Q: What does GGA-PBEsol give for Mo-doped Ir(111)/bcc Ta(110) coincidence interface (0.77 nm² of interface per solute atom, supercell with 6:5 surface cells, rotation angle 19.5°, in-plane strains in Ta of 0.8% and -1.3%) (remark: not checked against measurements; an idealized interface, with no sites tried inside the Ta)?
A: The E_seg,min (from a bulk Ir substitutional site, negative if bound) is 0.10 eV.

Task: estimate the RPBE result for sigma-5 (310)[001] symmetric tilt grain boundary in fcc Ir with Sn impurity (1 solute atom per 0.94 nm²) (remark: the same calculation in r2SCAN missed its lab check).
Answer: E_seg,min (from a bulk Ir substitutional site, negative if bound) -1.14 eV

Q: What does r²SCAN give for Ni at the coincidence interface of Ir(111) with Ta-terminated WC-type TaN(0001) (substituting on the most compressed Ir site, one solute atom per 1.02 nm², matched at 16:13 surface cells, rotated by 13.9°, TaN strained by 2.7% and 2.7%) (remark: not checked against measurements; an idealized interface, with no sites tried inside the TaN)?
A: The dopant or impurity segregation energy, bulk Ir substitutional site as zero (negative if trapped) is -0.23 eV.

Task: estimate the r²SCAN result for Ir(111)/Ru(0001) (coherent interface, interfacial solute: W) (interface of 1:1 surface cells, lattices rotated 0° relative to each other, Ru strain components 0.5% and 0.5%, one Ir atom per 0.77 nm² replaced by the solute at 1.1 Å from the interface) (remark: not checked against measurements; an idealized interface, with no sites tried inside the Ru).
Answer: dopant or impurity segregation energy, bulk Ir substitutional site as zero (negative if trapped) 0.43 eV

Task: estimate the r²SCAN result for Mn at the coincidence boundary between Ir (111) and hexagonal wurtzite AlN (000-1) terminated by N (solute occupying the most open Ir site, one per 0.77 nm², surface cells matched 4:3, rotated by 30°, AlN strained 1% and 1%) (remark: not checked against measurements; an idealized interface, with no sites tried inside the AlN).
Answer: dopant or impurity segregation energy, bulk Ir substitutional site as zero (negative if trapped) -0.51 eV

Q: What does r²SCAN give for ruthenium at the coincidence-lattice interface of iridium (111) with the nitrogen-terminated (111) face of TiN (substituting for Ir 3.1 Å from the interface plane, one solute atom per 1.02 nm², matched at 16:13 surface cells, rotated by 13.9°, TiN strained by 0.8% and 0.8%) (remark: not checked against measurements; an idealized interface, with no sites tried inside the TiN)?
A: The dopant or impurity segregation energy, bulk Ir substitutional site as zero (negative if trapped) is 0.01 eV.

Q: What does RPBE give for Mo at the metal/ceramic-type coincidence boundary joining Ir(111) to the Si-terminated (111) face of 3C-SiC (areal solute density 1/0.77 nm⁻², commensurate 4:3 surface cells, θ = 30°, ε(SiC) = 1.9%, 1.9%) (remark: not checked against measurements; an idealized interface, with no sites tried inside the SiC)?
A: The E_seg,min (from a bulk Ir substitutional site, negative if bound) is -0.05 eV.